First-principles data

Formula & Space group & System & Method & Result \\
\hline
Mo4Ta3 & R3m & - & PBEsol & mean density of states in a window of roughly ±0.2 eV centred on EF 0.514 states/eV per atom \\
Ru7Co & Fm-3m & fixed CoNi7 cell & TASK & mean density of states in a window of roughly ±0.2 eV centred on EF 0.656 states/eV per atom; maximum local spin moment 0.023 Bohr magnetons \\
Cu4NaS4 & P-3m1 & - & LDA & mean density of states in a window of roughly ±0.2 eV centred on EF 0.252 states/eV per atom \\
Ge3S2Te4 & P3m1 & biaxially strained by +1% in the (0001) plane & rev-vdW-DF2 & mean density of states in a window of roughly ±0.2 eV centred on EF 0.766 states/eV per atom; strain energy Es 1.700 meV atom⁻¹; average in-plane normal stress (+ tensile, − compressive) 0.868 GPa \\